First-principles data

Calculations on t-phase (P42/nmc) HfO2 with Ta dopants on 12.5% and compensating vacancies on 3.12% of the cation sublattice (zero pressure, one Hf27Ta4O64 SQS) with HSE06 (remark: not checked against measurements; the tetragonal cell is distorted, and is tetragonal only on average) yield a pseudocubic short-axis length of 5.048 angstrom, an intermediate edge length of the pseudocubic cell of 5.066 angstrom and a pseudocubic long-axis length of 5.207 angstrom. Calculations on t-phase (P42/nmc) ZrO2 with Al and Ga dopants on 6.25% and 6.25% of the cation sites and compensating vacancies on 3.12% of the O sublattice (zero pressure, one Zr28Al2Ga2O62 SQS) with LDA (remark: not checked against measurements; the tetragonal cell is distorted, and is tetragonal only on average) yield a pseudocubic short-axis length of 5.005 angstrom, an intermediate edge length of the pseudocubic cell of 5.029 angstrom and a pseudocubic long-axis length of 5.107 angstrom.